First-principles data

At the r²SCAN level, an O atom (bonded to 2 In, 1 Ga and 1 Zn; 3.12 Å from the defect) at an O vacancy (charge 0; the missing O was bonded to 1 In, 1 Ga and 1 Zn; nearest metals Ga at 1.7 Å, Zn at 1.8 Å, In at 2.4 Å, Zn at 3.2 Å and In at 3.4 Å) in amorphous InGaZnO<sub>4</sub> (remark: not checked against measurements; a learned potential made the glass; with the core hole its sign may differ) shows an initial-state O 1s binding energy relative to the average for oxygen in the defect-free film of 0.01 eV and a ΔE<sub>B</sub>(O 1s, initial state) with respect to the same site in the defect-free cell of -0.18 eV.